Calculated properties

* rock salt GdN, (0 0 1) surface plane, 10.0 Å film: DFT (PBE) magnetization M 3.50 μB per atom
* AlCo (space group R-3m, No. 166), (10-10) surface plane, 4.6 Å film: r2SCAN meta-GGA magnetization M 0.53 μB per atom
* Fe4Ni (space group C2/m): revPBE magnetization M 2.11 μB per atom; vs experiment: Fe0.8Ni0.2 (alloy): saturation moment per atom 2.22 μB
* NiCoB (space group Fmmm, No. 69): DFT (PBEsol) magnetization M 0.18 μB per atom
* Co4NiPt3B4 (space group Amm2): DFT (PBE) magnetization M 0.38 μB per atom
* Ni5Pd2 (space group C2/m, No. 12), (1 0 0) surface plane, 8.3 Å film: revPBE magnetization M 0.59 μB per atom
* FeTlCs2F6 (space group Fm-3m, No. 225), (1 1 0) surface plane, 13.3 Å film: DFT (PBE) magnetization M 0.50 μB per atom
* Co2GaSn (space group P4/mmm), (110) surface, 4.3 Å film: DFT (PBE) magnetization M 0.52 μB per atom